DFT results

ruthenium dioxide (RuO2) (P4_2/mnm), rutile-type, tension parallel to [100] (other stress components fully relaxed) by DFT (r2SCAN) (remark: run without spin, though a magnetic state lies lower at the highest stress; past the first instability in r2SCAN) => shortest Ru-O distance (among the unstrained crystal's neighbours, at the highest stress) 1.98 Å, longest Ru-O distance (among the unstrained crystal's neighbours, at the highest stress) 2.16 Å